Computed values

- a-InGaO (In:Ga = 2:1), In atom (bonded to 5 O; 3.48 Å from the defect) at interstitial H (charge -1; as H on metal; nearest metals Ga at 1.6 Å, In at 2.1 Å, Ga at 3.0 Å, Ga at 3.1 Å and Ga at 3.4 Å): r2SCAN (remark: such values missed their lab check, which had only other elements; a learned potential made the glass; usually not the lowest form at this charge; the sign means little, as η is near 1) C_Q(¹¹⁵In) -199 MHz, quadrupolar asymmetry parameter ηQ 0.99
- a-InZnO (In:Zn = 2:1), In atom (bonded to 5 O; 2.66 Å from the defect) at an O vacancy (charge +2; the missing O was bonded to 1 In and 3 Zn; nearest metals Zn at 1.8 Å, Zn at 2.0 Å, In at 2.7 Å, Zn at 2.7 Å and In at 3.3 Å): r2SCAN (remark: such values missed their lab check, which had only other elements; a learned potential made the glass) C_Q(¹¹⁵In) -318 MHz, quadrupolar asymmetry parameter ηQ 0.24